Relaxed structures from a DFT study of an Al vacancy near the interface of SiO2 on the polar faces of Al0.25Ga0.75N

They can include metastable forms and reference structures, such as a clean host or a free molecule. Learned potentials proposed many of the starting structures, and made any amorphous part.

A periodic cell (Al39Ga118H12N150O146Si66, net moment 1 μB), relaxed in HSE06:
531
Lattice="11.0371 11.4701 0 -11.9201 11.4701 0 0.8757 -0.6175 24.9292" pbc="T T T"
N -9.186 8.842 0.444
N 2.285 8.816 0.439
O 2.773 5.579 0.487
N -3.011 7.179 0.528
N -5.547 16.188 0.484
N -3.402 18.66 0.499
N 5.565 8.336 0.568
N -6.864 11.056 0.58
N 4.598 11.11 0.556
N -2.531 15.623 0.621
N -2.093 4.156 0.679
N 0.018 6.495 0.678
N -6.065 7.927 0.686
N 5.797 16.365 0.742
N 2.847 17.19 0.717
N -0.285 17.913 0.696
N 5.356 5.592 0.798
N -3.707 10.305 0.839
N -4.693 13.334 0.841
N 0.582 14.857 0.837
N -1.109 1.146 0.931
N 0.983 3.383 0.857
N -0.74 9.57 0.863
N 7.839 10.376 0.864
N -10.045 11.893 0.87
N 1.431 11.871 0.852
N -1.551 12.6 0.923
N 6.772 13.386 0.873
N -7.797 14.193 0.909
N 3.673 14.186 0.945
N -1.158 21.045 0.855
Ga 1.797 7.083 1.229
Ga -7.402 9.295 1.216
Ga 4.139 9.324 1.225
Ga -3.875 16.894 1.238
Ga -1.624 19.189 1.24
Ga -0.356 4.706 1.337
Ga -3.467 5.395 1.278
Ga -1.267 7.764 1.333
Ga -4.297 8.516 1.333
Ga 7.229 8.554 1.332
Al -10.426 10.067 1.29
Al 1.049 10.067 1.286
Ga 6.341 11.546 1.322
Ga -8.179 12.323 1.303
Ga 3.3 12.332 1.292
Ga -0.784 16.163 1.311
Ga 1.468 18.501 1.262
Al -2.01 10.867 1.443
Ga -5.138 11.535 1.356
Al 0.15 13.119 1.449
Ga -2.911 13.871 1.378
Ga 8.554 13.852 1.416
Ga 2.327 15.451 1.425
Al 4.565 17.638 1.379
Al 0.574 1.648 1.476
Ga 2.731 3.91 1.451
Al 9.504 10.873 1.466
Ga -6.005 14.594 1.47
Ga 5.45 14.637 1.499
N 1.933 7.009 3.193
N -7.382 9.233 3.214
N 4.091 9.248 3.219
N 1.087 9.984 3.198
N -3.909 16.925 3.205
N 1.521 18.49 3.248
N -1.65 19.197 3.215
N 0.659 21.464 3.204
N 0.619 1.655 3.331
N 2.785 4.013 3.344
N -0.327 4.708 3.275
N -3.457 5.456 3.251
N -1.235 7.738 3.262
N -4.338 8.491 3.268
N 7.165 8.508 3.273
N -2.054 10.803 3.31
N 9.45 10.81 3.33
N -5.158 11.564 3.297
N 6.321 11.568 3.289
N -8.198 12.345 3.271
N 3.273 12.339 3.272
N 0.176 13.116 3.311
N -2.96 13.885 3.322
N -0.77 16.163 3.261
N 4.554 17.693 3.276
N 8.523 13.885 3.352
N -6.019 14.694 3.364
N 5.454 14.685 3.409
N 2.35 15.478 3.355
N 4.974 6.244 3.623
Ga -2.1 4.215 3.933
Al 3.273 5.774 3.917
Ga 0.153 6.49 3.888
Ga -2.996 7.226 3.922
Al -6.075 7.992 3.871
Al 5.409 7.974 3.861
Al 2.385 8.754 3.862
Ga -0.706 9.525 3.878
Ga -3.834 10.285 3.923
Ga 7.648 10.284 3.914
Ga -6.918 11.031 3.912
Ga 4.563 11.025 3.907
Ga -9.973 11.809 3.876
Ga 1.506 11.804 3.868
Ga -1.61 12.609 3.914
Ga 9.874 12.604 3.94
Ga 3.665 14.131 3.94
Ga -7.799 14.154 3.937
Ga 0.571 14.915 3.932
Ga -2.555 15.694 3.904
Al 5.861 16.448 3.927
Al -5.651 16.493 3.914
Al 2.806 17.225 3.906
Ga -0.291 17.952 3.863
Ga -3.432 18.7 3.881
Al 1.931 20.233 3.88
Ga -1.145 20.974 3.866
Ga 1.013 3.452 3.95
Ga 6.752 13.343 3.961
Ga -4.724 13.364 3.952
N 3.159 5.748 5.84
N -6.078 8.031 5.778
N 5.42 8.086 5.806
N 2.388 8.735 5.796
N -0.72 9.523 5.815
N -9.99 11.818 5.82
N 1.485 11.816 5.814
N -1.616 12.591 5.848
N -5.571 16.413 5.831
N 5.87 16.45 5.819
N 2.782 17.233 5.807
N -0.262 17.924 5.838
N -3.407 18.718 5.838
N 1.953 20.214 5.806
N -1.153 20.988 5.812
N 0.975 3.451 5.874
N -2.051 4.224 5.873
N 0.161 6.462 5.852
N -2.978 7.251 5.861
N -3.87 10.312 5.872
N 7.618 10.328 5.871
N -6.894 11.014 5.874
N 4.581 11.029 5.878
N 9.867 12.596 5.868
N -4.741 13.31 5.885
N 6.738 13.321 5.898
N -7.817 14.131 5.872
N 3.66 14.131 5.88
N 0.545 14.921 5.864
N -2.483 15.689 5.851
Ga 4.997 6.258 6.371
Al 1.904 6.988 6.437
Al -7.349 9.261 6.445
Al 4.133 9.269 6.443
Ga 1.049 10.033 6.438
Ga -2.062 10.794 6.441
Ga 9.418 10.79 6.436
Ga -2.953 13.879 6.44
Ga 2.328 15.436 6.449
Al -0.748 16.171 6.438
Al 1.475 18.456 6.415
Ga -1.632 19.212 6.441
Ga 0.605 21.508 6.445
Ga 0.604 1.631 6.465
Ga 2.762 3.966 6.461
Al -0.31 4.704 6.457
Ga -3.415 5.466 6.525
Ga -1.195 7.752 6.459
Ga -4.323 8.514 6.502
Ga 7.166 8.52 6.491
Al -5.168 11.565 6.474
Al 6.311 11.564 6.474
Ga -8.228 12.325 6.468
Ga 3.247 12.322 6.469
Ga 0.161 13.1 6.452
Ga 8.525 13.875 6.456
Ga -6.029 14.664 6.49
Ga 5.441 14.662 6.487
Ga -3.849 16.936 6.512
Ga 4.556 17.722 6.504
N -0.31 4.672 8.339
N 1.908 6.972 8.34
N -0.746 16.141 8.323
N 1.482 18.435 8.32
N 0.636 1.587 8.406
N 2.798 3.915 8.395
N -1.221 7.773 8.402
N -7.31 9.234 8.358
N 4.159 9.242 8.359
N 1.049 10.095 8.404
N -2.056 10.775 8.374
N 9.422 10.778 8.371
N -5.172 11.582 8.368
N 6.305 11.586 8.371
N -8.256 12.359 8.424
N 3.217 12.364 8.431
N 0.192 13.057 8.394
N -2.956 13.861 8.359
N 8.523 13.864 8.374
N -6.067 14.694 8.443
N 5.412 14.704 8.442
N 2.362 15.397 8.387
N -1.655 19.238 8.388
N 0.612 21.567 8.414
N -3.456 5.446 8.473
N 5.053 6.249 8.455
N -4.358 8.486 8.462
N 7.132 8.488 8.459
N -3.888 16.917 8.465
N 4.61 17.719 8.497
Ga 0.1 6.468 8.94
Ga 2.372 8.771 8.907
Al -7.812 14.15 8.939
Al 3.666 14.155 8.94
Ga -0.334 17.936 8.924
Ga 1.932 20.234 8.903
Ga 1.022 3.399 9.034
Ga -2.075 4.17 9.025
Ga 3.284 5.691 9
Ga -3.835 10.289 8.992
Ga 7.642 10.287 8.99
Ga -6.925 11.042 9.016
Ga 4.553 11.04 9.008
Al -9.977 11.85 9.015
Al 1.492 11.842 9.007
Ga -1.626 12.58 8.955
Ga 9.854 12.578 8.96
Ga -4.722 13.384 9.014
Ga 6.754 13.382 9.019
Ga 0.582 14.868 9.018
Ga -2.514 15.64 9.007
Ga 2.827 17.159 9.033
Ga -1.173 21.006 9.036
Ga -2.98 7.242 9.105
Al 5.411 8.001 9.116
Ga -0.722 9.54 9.055
Al -5.615 16.433 9.109
Al 5.869 16.424 9.143
Ga -3.419 18.71 9.094
Al -6.067 8.01 9.153
N 2.346 8.695 10.845
N -7.842 14.188 10.779
N 3.641 14.191 10.786
N -0.295 17.961 10.846
N 1.902 20.169 10.846
N -2.054 4.11 10.938
N 0.143 6.49 10.861
N -3.796 10.295 10.906
N 7.674 10.297 10.906
N -1.629 12.59 10.858
N 9.848 12.59 10.862
N -2.489 15.576 10.917
N 0.983 3.314 10.979
N 3.2 5.724 10.997
N -2.954 7.241 11.043
N -6.955 11.017 11.004
N 4.518 11.02 11.002
N 1.52 11.849 10.956
N -9.947 11.859 10.97
N -4.667 13.384 10.961
N 6.808 13.384 10.963
N 0.549 14.784 10.962
N 2.756 17.2 11.023
N -3.396 18.709 11.035
N -1.136 21.045 11.032
Al 1.87 6.952 11.141
N -6.14 8.076 11.139
N 5.332 8.079 11.123
N -0.676 9.576 11.053
N -5.609 16.402 11.084
N 5.869 16.403 11.104
Al 1.422 18.428 11.171
Ga 3.32 12.445 11.402
Ga 0.675 21.521 11.436
Al 0.534 1.546 11.537
Ga -0.288 4.678 11.527
Ga 1.145 10.044 11.508
Ga -2.059 10.838 11.524
Ga 9.408 10.838 11.52
Ga -5.137 11.587 11.512
Ga 6.336 11.589 11.516
Ga -8.133 12.455 11.456
Al 0.097 13.018 11.523
Al -2.902 13.842 11.538
Al 8.572 13.838 11.543
Ga -0.728 16.145 11.505
Ga 2.743 3.898 11.64
Ga -6.101 14.554 11.569
Ga 5.382 14.553 11.594
Ga -3.322 5.411 11.682
Ga -1.159 7.738 11.735
Ga -4.266 8.545 11.674
Ga 7.204 8.541 11.662
Al -7.539 9.325 11.679
Al 3.934 9.327 11.66
Ga 2.298 15.362 11.654
Ga -3.764 16.875 11.658
Ga -1.607 19.205 11.721
Ga 4.97 6.22 11.779
Ga 4.532 17.689 11.812
O -6.8 13.479 13.035
O 0.233 0.948 13.148
O 2.745 9.684 13.126
O -0.184 12.441 13.144
O 4.728 13.536 13.07
H 2.8 3.788 13.165
O -8.631 9.611 13.152
O -2.589 13.616 13.229
O 8.87 13.602 13.234
H 2.35 15.246 13.177
O -0.516 16.615 13.239
H -1.373 19.331 13.235
O -0.095 5.158 13.26
H -0.95 7.859 13.254
O -4.968 11.395 13.278
O 6.482 11.373 13.281
O -2.775 5.292 13.402
O -3.921 8.926 13.435
O 7.538 8.908 13.428
O -3.198 16.721 13.369
O 4.991 6.069 13.61
O 4.577 17.541 13.643
O 9.081 11.041 13.697
O -2.365 11.054 13.676
Si 9.859 12.548 13.931
Si -1.595 12.567 13.924
Si -3.941 10.42 14.009
Si 7.503 10.396 14.018
Si -1.384 5.243 14.206
Si -1.81 16.7 14.181
Si -6.664 13.743 14.643
O 3.322 7.696 14.732
Si -8.369 9.239 14.742
Si 3.039 9.272 14.714
Si 4.83 13.761 14.678
O -5.497 14.887 14.793
O 2.932 19.138 14.843
O 5.978 14.915 14.884
Si 4.186 6.346 14.975
O -7.012 10.041 15.012
O 4.393 10.077 14.984
Si 3.791 17.784 15.029
O -1.289 3.986 15.218
O 3.047 5.211 15.238
O -1.347 6.529 15.231
O 3.336 14.141 15.178
O -8.141 14.168 15.153
O -1.704 15.464 15.216
O -1.798 18.006 15.174
O 2.641 16.653 15.257
O -0.826 1.448 15.463
O -4.458 10.509 15.547
O 6.956 10.458 15.549
O -1.252 12.923 15.46
O 1.197 3.216 15.643
O -6.244 12.495 15.566
O 5.254 12.497 15.579
O 0.768 14.688 15.713
Si 2.727 3.731 15.804
O -9.561 9.544 15.803
O 1.881 9.538 15.823
Si 2.307 15.186 15.846
Si -6.001 10.936 15.88
Si 5.425 10.928 15.882
O -4.118 17.022 15.918
Si -0.364 2.933 15.983
O -3.644 5.534 16.013
Si -0.804 14.407 16.002
Si -4.747 15.511 16.092
Si 6.756 15.495 16.18
O 5.117 6.527 16.332
Si -2.931 18.11 16.302
O -6.308 6.457 16.389
Si -2.466 6.632 16.372
O 8.667 8.232 16.538
O -2.808 8.222 16.598
O -0.976 21.097 16.644
O -0.546 9.644 16.723
O -3.731 14.44 16.749
O 7.785 14.415 16.796
Si 0.557 20.837 17.139
Si 0.997 9.39 17.186
O -5.93 15.698 17.187
O 5.611 15.664 17.316
O 2.982 3.774 17.379
Si -1.99 9.36 17.423
Si 9.503 9.362 17.36
O -6.397 10.593 17.395
O 4.984 10.59 17.392
O 2.609 15.243 17.411
O -0.76 3.031 17.564
O -1.25 14.49 17.569
Si 5.648 5.731 17.673
O -2.874 10.689 17.719
O 8.636 10.707 17.652
O -1.928 6.18 17.838
Si 5.244 17.172 17.763
O -2.406 17.623 17.755
O 0.663 19.384 17.9
O 1.115 7.939 17.957
Si -2.295 2.917 18.111
Si -2.798 14.402 18.083
O -10.015 10.507 18.212
O 1.484 10.532 18.249
O 6.969 6.247 18.512
O -4.469 6.226 18.616
Si 3.169 4.594 18.731
O 4.428 5.612 18.717
Si 2.74 16.069 18.769
O 4.012 17.08 18.792
O -1.58 8.874 18.921
Si -6.473 11.007 18.945
Si 5.007 11.03 18.944
O -2.983 13.032 18.9
O 8.584 13.014 18.919
Si -3.438 17.219 18.937
O -2.004 20.348 18.852
O 1.874 5.533 18.984
Si -2.95 5.727 19.01
Si -3.408 11.493 19.044
Si 8.097 11.486 18.99
O 1.441 17.008 18.96
O -2.768 4.118 19.112
O -7.395 12.34 19.094
O -3.286 15.605 19.068
O 6.522 11.46 19.212
O 4.09 12.355 19.152
Si 1.472 7.063 19.295
O -4.973 11.414 19.33
Si 0.974 18.523 19.265
Si -10.21 11.077 19.724
O 3.426 3.412 19.792
O -6.994 9.704 19.777
O 4.541 9.73 19.821
Si 1.312 11.072 19.78
O 2.961 14.889 19.834
O 2.105 1.167 19.883
O 2.716 7.793 20.009
O 1.708 12.619 20.001
Si -8.332 13.295 20.022
O 2.184 19.289 20.009
Si 3.181 13.318 20.105
Si -1.464 9.823 20.236
Si 9.999 9.801 20.188
O -0.213 10.823 20.216
O 11.225 10.842 20.164
O 8.698 10.731 20.291
O -2.742 10.781 20.344
O -2.957 17.923 20.303
O -0.298 18.319 20.269
O -2.441 6.395 20.409
O 0.22 6.885 20.352
Si -8.182 9.106 20.712
Si 3.362 9.087 20.731
O 2.219 10.226 20.813
O -9.287 10.284 20.786
Si -1.176 7.118 21.102
Si -1.679 18.562 21.068
O -1.804 20.154 21.323
O -1.357 8.692 21.375
O -7.634 13.295 21.473
O 3.934 13.382 21.526
O -6.242 11.079 22.076
O 5.387 11.237 22.086
O -7.837 8.65 22.241
O 3.685 8.62 22.265
Si -6.72 12.53 22.527
Si 4.832 12.63 22.613
O -1.762 17.938 22.595
O -1.188 6.496 22.712
O 6.192 8.626 22.885
O 1.725 7.165 23.166
O -5.282 8.612 23.151
O -5.437 13.265 23.173
O -3.094 15.471 23.155
O 4.939 15.689 23.229
O 1.119 18.785 23.25
O 0.097 4.203 23.307
O -0.401 15.722 23.253
O 2.33 16.183 23.337
O -1.265 1.919 23.363
O -2.65 4.15 23.377
O -4.047 6.249 23.398
O -1.677 13.347 23.353
O 6.014 13.431 23.391
O -6.585 15.533 23.353
O -4.442 17.761 23.414
O 1.561 0.902 23.514
Ga -5.466 10.343 23.52
Ga 6.048 10.311 23.482
O -3.722 10.875 23.549
O 1.123 12.294 23.473
Ga -4.814 14.972 23.481
O 4.251 18.084 23.543
Si 2.254 19.856 23.549
O -2.71 8.31 23.553
Si 2.745 8.344 23.565
O 8.787 8.372 23.571
O -1.141 10.323 23.644
O 10.36 10.373 23.597
O 7.768 10.91 23.612
Ga 0.632 5.863 23.693
Si -2.513 6.738 23.734
O 2.009 9.809 23.67
O -9.467 9.874 23.668
O -7.791 12.128 23.741
O 3.695 12.097 23.724
Si -1.689 14.904 23.718
Ga 6.599 15.2 23.728
Ga 0.756 17.039 23.669
Si -2.91 18.264 23.697
Si -1.255 3.444 23.806
O 4.862 6.569 23.763
Si -5.315 7.222 23.84
Si 6.299 7.384 23.845
Si 3.776 16.551 23.846
Ga -0.184 0.598 23.884
Ga -0.613 12.033 23.877
Si -2.618 9.839 24.004
Si 8.9 9.888 24.035
Si -9.205 11.419 24.043
Si 2.292 11.374 24.023
Si 5.011 5.132 24.473
H -3.844 12.664 24.748
H 1.495 14.222 24.743
H 1.881 2.712 24.766
H 0.06 9.06 24.776
H 7.602 12.732 24.779
H -6.882 13.611 24.824
H -0.348 20.532 24.767
H 4.648 13.61 24.864
